DFT results

At the PET-MAD-S 1.6+D3(BJ) (machine-learned potential) level, H<sub>5</sub>NBr<sub>2</sub> in Imm2 (remark: without LO-TO splitting) shows an ω<sub>max</sub>(Γ) of 3178 cm-1.
According to DFT (LDA), nickel trialuminide (NiAl<sub>3</sub>) in Pmmm (remark: without LO-TO splitting) has an ω<sub>max</sub>(Γ) of 385 cm-1.
According to HSE12s, La2CoRh2Ni in C2/m (remark: doubtful: it relaxed to a cell whose proportions differ from the given one's by over 8%) has a volume of 17.7 Å³ per atom.
According to DFT-HSE06, Cs<sub>2</sub>AuAs in Cmcm (+0.75% (001) biaxial strain) has a calculated band gap E<sub>g</sub> of 1.50 eV.
At the DFT-r2SCAN level, boron sulfide (B<sub>2</sub>S<sub>3</sub>) in Cmc2<sub>1</sub> shows a maximum first-shell bond length around boron of 1.986 Å.
According to DFT-PBEsol, NbTiSi in I4/mmm (remark: without LO-TO splitting) has an ω<sub>max</sub>(Γ) of 401 cm-1.
At the RPA@r2SCAN level, Zr4CO3 in Pm-3m shows a ΔH<sub>f</sub> of -2.18 eV/atom.
At the r2SCAN+D3(BJ) level, ordered In<sub>0.25</sub>Ga<sub>0.75</sub>P<sub>0.25</sub>Sb<sub>0.75</sub> in Pmm2 shows a volume of 27.6 Å³ per atom.
At the PET-OMat-S (machine-learned potential) level, ordered Hf<sub>0.25</sub>Zr<sub>0.5</sub>Ti<sub>0.25</sub>O<sub>2</sub> in P-42m (+0.5% (100) biaxial strain) shows a volume of 11.1 Å³ per atom.
At the DFT-r2SCAN level, CdZnTe2 in R3m (+2.25% shear strain between [1-100] and [0001]) shows an E<sub>strained</sub> − E<sub>unstrained</sub> of 0.741 meV per atom and a shearing stress (τ) of 0.351 GPa.
According to DFT-PBEsol, V4GaGe in P4/mmm (-1% biaxial strain in the (001) plane) has a volume of 13.2 Å³ per atom.
At the MACE-MPA-0+D3(BJ) (machine-learned potential) level, ordered LiSn<sub>0.5</sub>Ge<sub>0.5</sub>Br<sub>3</sub> in R3 shows a ΔH<sub>f</sub> of -1.28 eV/atom.
At the PET-OMAD-S (machine-learned potential) level, PtCd<sub>2</sub> in Cmcm shows a ΔH<sub>f</sub> of -0.24 eV/atom.
At the DFT-PBEsol level, ordered SrTe<sub>0.5</sub>S<sub>0.5</sub> in P4/mmm shows a Γ-point frequency of the computational cell's topmost phonon branch of 170.8 cm-1 and an energy relative to the composition-weighted average of SrS and SrTe in their Fm-3m forms of 101.1 meV per atom.
At the DFT-PBEsol level, Cs₂PoBrCl₅ in I4mm (biaxially strained by +2% in the (100) plane) (remark: without LO-TO splitting) shows an ω<sub>max</sub>(Γ) of 271 cm-1.
At the PBEsol+SOC level, A15 Zr3Au in Pm-3n shows an electronic DOS in a window of about ±0.2 eV centered on the Fermi energy of 1.067 states/eV per atom.